First-principles data

Q: What does r²SCAN give for Fr3Rb2IO6 (space group C2/m)?
A: The V_zz(Rb) is 12.0 ×10²¹ V/m², the η_Q(Rb) is 0.17, the absolute value of the nuclear quadrupole coupling constant of rubidium is 38.7 MHz, the Rb NQR frequency ν_NQR (highest line) is 19.4 MHz, the V_zz(I) is 1.92 ×10²¹ V/m² and the η_Q(I) is 0.09.